{"compound": "ordered Ba2.5Sr0.5LaIn4", "space_group": "I4/mmm", "system": "+2% equibiaxial strain in (100)", "method": "SG4", "computed band gap [eV]": 0.00}
{"compound": "Au1 Pt5", "space_group": "C2/m", "system": "16 GPa", "method": "TM", "computed band gap [eV]": 0.00}
{"compound": "S1 Te2 Zn3", "space_group": "P3m1", "method": "DFT (LDA)", "computed band gap [eV]": 0.33}
{"compound": "Ag1 B1 Cd1 Hg1 Se4", "space_group": "I-4", "system": "ε_[100] = +2%, uniaxial", "method": "DFT (LDA)", "computed band gap [eV]": 0.00}
{"compound": "zinc-blende beryllium selenide", "system": "-2% equibiaxial strain in (111)", "method": "GLLB-SC", "computed band gap [eV]": 3.94, "lab value": "unstrained BeSe (adamantine, F-43m): band gap 4.3 eV (300 K)"}
{"compound": "MgZrSi2O7", "space_group": "C2", "method": "vdW-DF", "computed band gap [eV]": 4.63}
{"compound": "In2Ga2Al3As7", "space_group": "R3m", "method": "DFT-HSE06", "computed band gap [eV]": 1.11}
{"compound": "CuSe (cupric selenide)", "space_group": "R3m", "method": "DFT-HSE06", "computed band gap [eV]": 0.00}
{"compound": "MgVI4", "space_group": "P2/m", "method": "DSH", "computed band gap [eV]": 5.04}
{"compound": "Pb1 W3", "space_group": "Pm-3n", "system": "+1.5% equibiaxial strain in (111)", "method": "r2SCAN+rVV10", "computed band gap [eV]": 0.00}
{"compound": "Mn3 Os1 Si4 Y2", "space_group": "P-4m2", "method": "DFT-PBEsol", "computed band gap [eV]": 0.00}
{"compound": "ordered CdSe0.5Te0.5", "space_group": "P-4m2", "system": "ε_[100] = +1%, uniaxial", "method": "DFT-HSE06", "computed band gap [eV]": 1.03}
{"compound": "Cr1 K1 Li1 O4", "space_group": "I-4", "system": "-1% equibiaxial strain in (001)", "method": "HSE03", "computed band gap [eV]": 4.31}
{"compound": "Au2 Ga1 La1 O4", "space_group": "C2/m", "system": "fixed LaAu2AlO4 cell", "method": "DFT-HSE06", "computed band gap [eV]": 1.99}
{"compound": "Sn3Se2Te4", "space_group": "P-6m2", "method": "DFT-HSE06", "computed band gap [eV]": 0.00}
{"compound": "PbSiO3", "space_group": "P2/c", "method": "DD-RSH-CAM", "computed band gap [eV]": 5.22}
{"compound": "ordered GaP0.4As0.2Sb0.4", "space_group": "Imm2", "method": "BLYP", "remark": "doubtful: the gap is so narrow that the bands may be crossed or inverted", "computed band gap [eV]": 0.12}
{"compound": "Sr2LaMn2O7", "space_group": "I4mm", "system": "no spin", "method": "SOGGA11", "computed band gap [eV]": 0.00}
{"compound": "Co7Ir", "space_group": "P-6m2", "method": "vdW-DF-cx", "computed band gap [eV]": 0.00}
{"compound": "3R-tungsten(IV) sulfide", "space_group": "R3m", "method": "DFT (LDA)", "computed band gap [eV]": 0.99, "lab value": "optical gap 2.07 eV (3R)"}
{"compound": "Cu1 P3 Si1 Sn1", "space_group": "Cm", "method": "WC", "computed band gap [eV]": 0.00}
{"compound": "Bi1 Na2 S2 Sc1 Se2", "space_group": "P2/m", "system": "+0.5% equibiaxial strain in (001)", "method": "DFT-r2SCAN", "computed band gap [eV]": 1.93}
{"compound": "Cd1 Se2 Te1 Zn2", "space_group": "P3m1", "system": "fixed MgZn2Se2Te cell", "method": "SCAN", "computed band gap [eV]": 0.25}
{"compound": "Ni1 Si3 Zr2", "space_group": "P63/mmc", "method": "revTPSS", "computed band gap [eV]": 0.00}